MgAl [R-3m], -3% uniaxial strain along [1-100] | DFT (PBE) | calculated bandgap 0.00 eV [lab value: unstrained MgAl (phase not stated): band gap = 0 eV (metallic, no gap)]
ordered MnS$_{0.5}$Se$_{0.5}$ [R$\bar{3}$m, No. 166], spin polarization neglected | HSEsol | calculated bandgap 0.00 eV
WSeTe [Pnnm, No. 58] | r2SCAN+rVV10 | calculated bandgap 0.95 eV
rock salt lithium fluoride, at a pressure of 10 GPa | PBE0@PBE | calculated bandgap 13.54 eV [lab value: LiF (Fm-3m) at ambient pressure: band gap = 13.6 eV (direct, at zone centre)]